Simulation summary

MgCdZn6O8 [Cm] was studied in PBE+D3(BJ), where its conduction-band effective mass equals 0.17 mₑ.
ordered Ga₀.₇₅Al₀.₂₅P [Amm2, orthorhombic] was studied in SCAN (remark: doubtful), where its conduction-band effective mass equals 0.48 mₑ.
Cd3Br2Cl4 [P-1] was studied in DFT-LDA, where its conduction-band effective mass equals 0.29 mₑ.
Within DFT (PBE), Cd2SSe [P3m1] is found to have a conduction-band effective mass of 0.09 mₑ.
Al₄LiNa₃O₈ [C2, monoclinic] was studied in DFT (PBEsol), where its conduction-band effective mass equals 0.44 mₑ.
Within rev-vdW-DF2, Mo₄S₃TeSe₄ [Pm, monoclinic] (remark: doubtful) is found to have a conduction-band effective mass of 0.62 mₑ.
KBi4O6I [P6/mmm] was studied in RPBE, where its conduction-band effective mass equals 0.32 mₑ.
TiHf₂SrBa₂O₉ [Cmmm, orthorhombic] was studied in r2SCAN meta-GGA, where its conduction-band effective mass equals 1.08 mₑ.
Sb2SSeTe [R3m] was studied in DFT-LDA, where its conduction-band effective mass equals 0.11 mₑ.
Within r2SCAN+D4, Zn₂Ga₂InAlO₈ [C2/m, monoclinic] is found to have a conduction-band effective mass of 0.27 mₑ.
GaScMgO₄ [R3m, rhombohedral] was studied in DFT (PBE), where its conduction-band effective mass equals 0.42 mₑ.
Hf₂GeSiO₈ [C2/m, monoclinic] was studied in DFT (PBE), where its conduction-band effective mass equals 0.39 mₑ.
A 2D sheet of BiSbSeTe₂ [R3m, rhombohedral] (2-layer-thick film) was studied in PBE+D3(BJ) (remark: doubtful: differences from other cells or methods may come from unequal k-meshes, smearings or other settings), where its conduction-band effective mass equals 0.08 mₑ.
Within rVV10, a 2D sheet of ZnPbO₂ [P4mm, tetragonal] (1 ML) is found to have a conduction-band effective mass of 0.44 mₑ.
Within DFT (PBEsol), AlInCdO₄ [R3m, rhombohedral] is found to have a conduction-band effective mass of 0.22 mₑ.
A 2D sheet of GeSn₂S₃Se₃ [Cm, monoclinic] (1 ML) was studied in DFT-LDA, where its conduction-band effective mass equals 0.31 mₑ.